Simulation summary

According to r²SCAN+rVV10, FeIn$_2$Se$_4$ [I$\bar{4}$, No. 82] has a density of 5.29 g/cm^3 and an E$_{coh}$ of 3.57 eV per atom.
At the PBEsol level, Co$_3$Rh$_5$ [P6$_3$/mmc, No. 194] shows a density of 11.38 g/cm^3, a decomposition energy ΔE$_d$ (compound minus competing phases) of 56 meV atom⁻¹ and a density of states at the Fermi level of 1.18 per eV per atom.
According to r²SCAN+U+rVV10, FeO(OH) [Cm, No. 8] has a density of 3.67 g/cm^3 and a decomposition energy ΔE$_d$ (compound minus competing phases) of 127 meV atom⁻¹. Experiment gives FeO(OH) (goethite, Pnma) a density of 4.2 g/cm³ (specific gravity of mineral).
According to SCAN, Mn$_4$PbAs$_2$ [P6$_3$/mmc, No. 194] has a density of 7.27 g/cm^3 and a density of states at the Fermi level of 0.55 per eV per atom.
According to r²SCAN+U, SrCoO$_2$F [Imm2, No. 44] has a density of 5.17 g/cm^3 and a decomposition energy ΔE$_d$ (compound minus competing phases) of 37 meV atom⁻¹.
At the r2SCAN level, CaCdSe$_2$ [Pmn2$_1$, No. 31] shows a density of 4.66 g/cm^3, a decomposition energy ΔE$_d$ (compound minus competing phases) of 25 meV atom⁻¹ and an E$_{coh}$ of 3.57 eV per atom.
At the r2SCAN level, MoAgSi$_2$ [P2$_1$, No. 4] shows a density of 7.19 g/cm^3, a decomposition energy ΔE$_d$ (compound minus competing phases) of 455 meV atom⁻¹, an E$_{coh}$ of 4.36 eV per atom and a density of states at the Fermi level of 0.53 per eV per atom.
According to r2SCAN, LiTcN$_2$ [R3m, No. 160] has a density of 6.09 g/cm^3 and an E$_{coh}$ of 4.94 eV per atom.
According to r2SCAN, Ba$_3$H$_4$ [P6$_3$/mcm, No. 193] has a density of 4.23 g/cm^3, a decomposition energy ΔE$_d$ (compound minus competing phases) of 43 meV atom⁻¹, an E$_{coh}$ of 2.71 eV per atom and a density of states at the Fermi level of 0.34 per eV per atom.
At the r²SCAN+rVV10 level, HfIrSiTe$_6$ [P3m1, No. 156] (treated as non-magnetic) shows a density of 7.86 g/cm^3, an E$_{coh}$ of 4.19 eV per atom and a density of states at the Fermi level of 0.394 per eV per atom.
At the r2SCAN level, CrSi2 [I4/mmm] shows a density of 5.16 g/cm^3, a decomposition energy ΔE$_d$ (compound minus competing phases) of -123 meV atom⁻¹, an E$_{coh}$ of 4.54 eV per atom and a density of states at the Fermi level of 0.05 per eV per atom. Measurements on CrSi2 (C40, P6222) find a density of 4910 kg/m³.
According to r²SCAN+U, AuHfTiO$_5$ [Pmmn, No. 59] has a density of 9.01 g/cm^3 and a decomposition energy ΔE$_d$ (compound minus competing phases) of 177 meV atom⁻¹.
According to r2SCAN, RhPd$_2$ [P4/nmm, No. 129] has a density of 12.03 g/cm^3, a decomposition energy ΔE$_d$ (compound minus competing phases) of 10 meV atom⁻¹, an E$_{coh}$ of 4.54 eV per atom and a density of states at the Fermi level of 1.40 per eV per atom.
According to r²SCAN+rVV10, triclinic GaCoSb2 [P-1] has a density of 7.27 g/cm^3, a decomposition energy ΔE$_d$ (compound minus competing phases) of 236 meV atom⁻¹, an E$_{coh}$ of 3.35 eV per atom and a density of states at the Fermi level of 0.41 per eV per atom.
According to r²SCAN+rVV10, InBS$_3$ [C2/c, No. 15] has a density of 3.83 g/cm^3, a decomposition energy ΔE$_d$ (compound minus competing phases) of 34 meV atom⁻¹ and an E$_{coh}$ of 4.23 eV per atom.
According to r²SCAN+rVV10, InBi [P4/nmm, No. 129] has a density of 8.82 g/cm^3, an E$_{coh}$ of 2.62 eV per atom and a density of states at the Fermi level of 0.233 per eV per atom.
At the r²SCAN+rVV10 level, Sn$_2$NbSiS$_6$ [P1, No. 1] shows a density of 3.99 g/cm^3, a decomposition energy ΔE$_d$ (compound minus competing phases) of 38 meV atom⁻¹, an E$_{coh}$ of 4.48 eV per atom and a density of states at the Fermi level of 0.36 per eV per atom.
At the r²SCAN+rVV10 level, YGeF$_7$ [Pmmn, No. 59] shows a density of 4.64 g/cm^3 and an E$_{coh}$ of 5.05 eV per atom.
At the r²SCAN+U level, NiCoIr$_2$O$_6$ [Pmmm, No. 47] shows a density of 9.46 g/cm^3 and a density of states at the Fermi level of 0.266 per eV per atom.
According to r²SCAN+rVV10, CsMoO$_3$F [I$\bar{4}$2m, No. 121] has a density of 4.95 g/cm^3, a decomposition energy ΔE$_d$ (compound minus competing phases) of 9 meV atom⁻¹ and an E$_{coh}$ of 5.16 eV per atom.
According to r²SCAN+rVV10, Bi$_3$SbPo$_2$Te$_4$ [R$\bar{3}$m, No. 166] has a density of 7.91 g/cm^3, a decomposition energy ΔE$_d$ (compound minus competing phases) of 24 meV atom⁻¹ and an E$_{coh}$ of 2.71 eV per atom.
At the r2SCAN level, Ir$_2$Zn$_3$Sn$_5$ [P4/mmm, No. 123] shows a density of 9.69 g/cm^3, a decomposition energy ΔE$_d$ (compound minus competing phases) of 262 meV atom⁻¹, an E$_{coh}$ of 3.44 eV per atom and a density of states at the Fermi level of 0.61 per eV per atom.
At the r²SCAN-L level, zincblende CuBr shows a density of 5.22 g/cm^3. Experimentally, it has a density of 5.132 g/cm³ (γ, 289 K, pycnometry).
According to r²SCAN+rVV10, Sc$_2$SnO$_4$ [P2$_1$/c, No. 14] has a density of 4.56 g/cm^3, a decomposition energy ΔE$_d$ (compound minus competing phases) of 52 meV atom⁻¹ and an E$_{coh}$ of 6.49 eV per atom.
At the r²SCAN+rVV10 level, Cu$_2$MoTe$_5$ [P1, No. 1] shows a density of 6.64 g/cm^3, a decomposition energy ΔE$_d$ (compound minus competing phases) of 47 meV atom⁻¹, an E$_{coh}$ of 3.45 eV per atom and a density of states at the Fermi level of 0.22 per eV per atom.
At the r²SCAN+U level, Mn$_3$TiTc$_2$O$_9$ [Cc, No. 9] shows a density of 5.59 g/cm^3 and a decomposition energy ΔE$_d$ (compound minus competing phases) of 30 meV atom⁻¹.
According to r²SCAN+rVV10, Pt$_2$TiSiS$_6$ [C2/m, No. 12] has a density of 5.28 g/cm^3, a decomposition energy ΔE$_d$ (compound minus competing phases) of 148 meV atom⁻¹ and an E$_{coh}$ of 4.78 eV per atom.
At the r2SCAN level, Ru$_2$Si [Pnma, No. 62] shows a density of 9.81 g/cm^3, an E$_{coh}$ of 6.15 eV per atom and a density of states at the Fermi level of 0.726 per eV per atom. Experimentally, it has a density of 9.75 g/cm³ (orthorhombic).
According to r2SCAN, Mn$_2$Rh$_2$Al [I4/mmm, No. 139] has a density of 8.27 g/cm^3, an E$_{coh}$ of 4.88 eV per atom and a density of states at the Fermi level of 0.265 per eV per atom.
At the r2SCAN level, Th$_{11}$Os$_{14}$Ta$_4$B$_2$O$_{20}$ [P4/mmm, No. 123] shows a density of 13.81 g/cm^3, a decomposition energy ΔE$_d$ (compound minus competing phases) of 36 meV atom⁻¹, an E$_{coh}$ of 8.05 eV per atom and a density of states at the Fermi level of 0.33 per eV per atom.
At the r2SCAN level, Zn2HfGeO6 [Pna21] shows a density of 7.17 g/cm^3, a decomposition energy ΔE$_d$ (compound minus competing phases) of 94 meV atom⁻¹ and an E$_{coh}$ of 5.30 eV per atom.
At the r2SCAN level, GeSe$_2$S [P2$_1$/c, No. 14] shows a density of 3.96 g/cm^3, a decomposition energy ΔE$_d$ (compound minus competing phases) of 37 meV atom⁻¹ and an E$_{coh}$ of 3.20 eV per atom.